Computed values

- Re2S5Te3W2 [#156], biaxial ε_∥ = -2%, (0001) plane: r²SCAN+D3(BJ) ε_⊥ (normal to the (0001) plane) 1.122 %
- Mg2Hg4SSe5 [P3m1], -1% biaxial strain in the (0001) plane: r²SCAN ε_⊥ (normal to the (0001) plane) 0.889 %
- Hf4AuGeC2 [P-6m2], +3% biaxial strain in the (0001) plane: r²SCAN ε_⊥ (normal to the (0001) plane) -2.209 %
- GaMg2NiO6 [#146], biaxial ε_∥ = +1%, (0001) plane: r²SCAN ε_⊥ (normal to the (0001) plane) -0.962 %
- PdPt3Se8 [#148], biaxial ε_∥ = +0.8%, (0001) plane: r²SCAN ε_⊥ (normal to the (0001) plane) -0.928 %
- SrCaO2 [R-3m], -1% biaxial strain in the (0001) plane: HSE ε_⊥ (normal to the (0001) plane) 0.568 %
- Co5Ni4Rh [#156], biaxial ε_∥ = -0.75%, (0001) plane: GGA-PBEsol ε_⊥ (normal to the (0001) plane) 0.480 %
- Co6Ta7 μ phase, biaxial ε_∥ = -0.5%, (0001) plane: r²SCAN ε_⊥ (normal to the (0001) plane) 0.377 %
- Zr2GeC MAX phase [P63/mmc], +1.5% biaxial strain in the (0001) plane: r²SCAN ε_⊥ (normal to the (0001) plane) -1.079 %
- CuRu3Y2 [#166], biaxial ε_∥ = +2.4%, (0001) plane: r²SCAN ε_⊥ (normal to the (0001) plane) -2.168 %
- HfSe10Sn4 [#164], biaxial ε_∥ = -0.75%, (0001) plane: r²SCAN+D3(BJ) ε_⊥ (normal to the (0001) plane) 0.555 %
- Zr3Se2Te4 [P-3m1], -2.25% biaxial strain in the (0001) plane: r²SCAN+D3(BJ) ε_⊥ (normal to the (0001) plane) 1.195 %
- GdH3 (gadolinium(III) hydride) [#194], biaxial ε_∥ = -2%, (0001) plane: GGA-PBEsol ε_⊥ (normal to the (0001) plane) 0.450 %
- Pt2S2Se4Ti [#164], biaxial ε_∥ = -1%, (0001) plane: r²SCAN+D3(BJ) ε_⊥ (normal to the (0001) plane) 1.695 %
- Bi2Ge3O9 [#176], biaxial ε_∥ = +0.5%, (0001) plane: r²SCAN ε_⊥ (normal to the (0001) plane) -0.378 %
- C2GeSi4 [#160], biaxial ε_∥ = +0.5%, (0001) plane: r²SCAN ε_⊥ (normal to the (0001) plane) -0.248 %
- 21H-carborundum [#156], biaxial ε_∥ = -2%, (0001) plane: HSE ε_⊥ (normal to the (0001) plane) 0.419 %
- Cs3Rb3Bi2 [P3m1], -0.8% biaxial strain in the (0001) plane: HSE ε_⊥ (normal to the (0001) plane) 0.310 %
- AlLaNi [#189], biaxial ε_∥ = +2.4%, (0001) plane: r²SCAN ε_⊥ (normal to the (0001) plane) -2.910 %
- CaSe2Y [#166], biaxial ε_∥ = +3%, (0001) plane: r²SCAN ε_⊥ (normal to the (0001) plane) -2.576 %
- Ni9TiYZr [#160], biaxial ε_∥ = -2%, (0001) plane: r²SCAN ε_⊥ (normal to the (0001) plane) 1.555 %
- Mn2PdNiSb2 [R3m], +2% biaxial strain in the (0001) plane: GGA-PBEsol ε_⊥ (normal to the (0001) plane) -1.870 %
- CSbV2 [#194], biaxial ε_∥ = +4.5%, (0001) plane: r²SCAN ε_⊥ (normal to the (0001) plane) -3.686 %
- InAlO3 [R3c], -1% biaxial strain in the (0001) plane: r²SCAN ε_⊥ (normal to the (0001) plane) 0.709 %